Computed values

Within r2SCAN+DMFT at 600 K with a fixed double counting, paramagnetic, MnFe6Ni [P-6m2] (double counting: fixed, bands: r2scan, kelvin: 600) is found to have a PM-state E_gap (DMFT) of 0.0 eV, a largest long-time local moment (z component, paramagnetic DMFT) of 1.66 μB and a max. local √⟨m_z²⟩ (DMFT) of 2.66 μB.
MnFe2CoBe8 [P-4m2] (double counting: fixed, bands: r2scan, kelvin: 600) was studied in r2SCAN+DMFT at 600 K with a fixed double counting, paramagnetic, where its PM-state E_gap (DMFT) equals 0.0 eV, its largest long-time local moment (z component, paramagnetic DMFT) equals 1.50 μB and its max. local √⟨m_z²⟩ (DMFT) equals 2.35 μB.
Within r2SCAN+DMFT at 600 K with a fixed double counting, paramagnetic, Hf6CrMn3Ga2N2 [R-3m] (double counting: fixed, bands: r2scan, kelvin: 600) is found to have a PM-state E_gap (DMFT) of 0.0 eV, a local magnetic moment at long times in dynamical mean-field theory of 1.84 μB and an instantaneous on-site magnetic moment m_inst (DMFT) of 2.66 μB.
Within r2SCAN+DMFT at 600 K with J = 0.8 eV and a fixed double counting, paramagnetic, Tb6CrSbTe [P-6] (j: 0.8, double counting: fixed, bands: r2scan, kelvin: 600) (remark: 4f levels left out; 4f moments left out) is found to have a PM-state E_gap (DMFT) of 0.0 eV, a largest long-time local moment (z component, paramagnetic DMFT) of 2.30 μB and a max. local √⟨m_z²⟩ (DMFT) of 3.14 μB.
Within PBEsol+DMFT at 600 K with a fixed double counting, paramagnetic, CoPdS2 [Pmmm] (double counting: fixed, bands: pbesol, kelvin: 600) is found to have a PM-state E_gap (DMFT) of 0.0 eV, a largest long-time local moment (z component, paramagnetic DMFT) of 1.11 μB and a max. local √⟨m_z²⟩ (DMFT) of 1.48 μB.
Ti3CrO [Pm-3m] was studied in PBEsol+DMFT at 600 K with a fixed double counting, paramagnetic, where its PM-state E_gap (DMFT) equals 0.0 eV, its instantaneous on-site magnetic moment m_inst (DMFT) equals 3.34 μB and its local magnetic moment at long times in dynamical mean-field theory equals 2.79 μB.
La3CoC3 [P4/mmm] (double counting: fixed, bands: r2scan, kelvin: 600) was studied in r2SCAN+DMFT at 600 K with a fixed double counting, paramagnetic, where its PM-state E_gap (DMFT) equals 0.0 eV, its DMFT mass enhancement equals 1.39, its γ_DMFT per f.u. equals 21.1 mJ/(mol K²), its largest long-time local moment (z component, paramagnetic DMFT) equals 0.66 μB and its max. local √⟨m_z²⟩ (DMFT) equals 1.49 μB.
Zr2TaFe6 [P-3m1] was studied in r2SCAN+DMFT at 600 K with a fixed double counting, paramagnetic, where its PM-state E_gap (DMFT) equals 0.0 eV, its max. local √⟨m_z²⟩ (DMFT) equals 1.98 μB and its largest long-time local moment (z component, paramagnetic DMFT) equals 0.81 μB.
Ti7CrGa4 [P63/mmc] (double counting: fixed, bands: pbesol, kelvin: 600) was studied in PBEsol+DMFT at 600 K with a fixed double counting, paramagnetic, where its PM-state E_gap (DMFT) equals 0.0 eV, its local magnetic moment at long times in dynamical mean-field theory equals 2.34 μB and its instantaneous on-site magnetic moment m_inst (DMFT) equals 3.07 μB.
Within PBEsol+DMFT at 600 K with a fixed double counting, paramagnetic, NiCu3 [Pm-3m] is found to have a PM-state E_gap (DMFT) of 0.0 eV, a DMFT mass enhancement of 1.27, a γ_DMFT per f.u. of 5.6 mJ/(mol K²), a max. local √⟨m_z²⟩ (DMFT) of 0.95 μB and a largest long-time local moment (z component, paramagnetic DMFT) of 0.14 μB. When Cu0.75Ni0.25 (alloy, Fm-3m) is measured, the band gap is 0 eV (metallic, no gap).
Within PBEsol+DMFT at 600 K with a fixed double counting, paramagnetic, Cs2MgNbTe4 [I-42m] (double counting: fixed, bands: pbesol, kelvin: 600) is found to have a PM-state E_gap (DMFT) of 0.0 eV, a DMFT mass enhancement of 1.69, a γ_DMFT per f.u. of 23.4 mJ/(mol K²), a largest long-time local moment (z component, paramagnetic DMFT) of 0.90 μB and a max. local √⟨m_z²⟩ (DMFT) of 1.87 μB.
Ti3SiN2 [P63/mmc] was studied in r2SCAN+DMFT at 600 K with a fixed double counting, paramagnetic, where its PM-state E_gap (DMFT) equals 0.0 eV, its DMFT mass enhancement equals 1.15, its γ_DMFT per f.u. equals 6.3 mJ/(mol K²), its max. local √⟨m_z²⟩ (DMFT) equals 1.55 μB and its largest long-time local moment (z component, paramagnetic DMFT) equals 0.08 μB.
β1-Ni3Si was studied in PBEsol+DMFT at 600 K with a fixed double counting, paramagnetic, where its PM-state E_gap (DMFT) equals 0.0 eV, its DMFT mass enhancement equals 1.49, its γ_DMFT per f.u. equals 7.2 mJ/(mol K²), its max. local √⟨m_z²⟩ (DMFT) equals 1.00 μB and its largest long-time local moment (z component, paramagnetic DMFT) equals 0.08 μB. Experiment gives it a band gap of 0 eV (metallic, no gap).
Within PBEsol+DMFT at 600 K with a fixed double counting, paramagnetic, Co6Pd2B [P4/mmm] (double counting: fixed, bands: pbesol, kelvin: 600) is found to have a PM-state E_gap (DMFT) of 0.0 eV, a DMFT mass enhancement of 4.72, a γ_DMFT per f.u. of 273.9 mJ/(mol K²), a largest long-time local moment (z component, paramagnetic DMFT) of 1.67 μB and a max. local √⟨m_z²⟩ (DMFT) of 1.91 μB.
Mg2NiRh5Si2 [P4/mbm] (double counting: fixed, bands: r2scan, kelvin: 600) was studied in r2SCAN+DMFT at 600 K with a fixed double counting, paramagnetic, where its PM-state E_gap (DMFT) equals 0.0 eV, its largest long-time local moment (z component, paramagnetic DMFT) equals 0.60 μB and its max. local √⟨m_z²⟩ (DMFT) equals 1.09 μB.
Li2MgTi3Sb2Te3 [P63mc] was studied in r2SCAN+DMFT at 600 K with a fixed double counting, paramagnetic, where its PM-state E_gap (DMFT) equals 0.0 eV, its max. local √⟨m_z²⟩ (DMFT) equals 1.88 μB and its largest long-time local moment (z component, paramagnetic DMFT) equals 1.26 μB.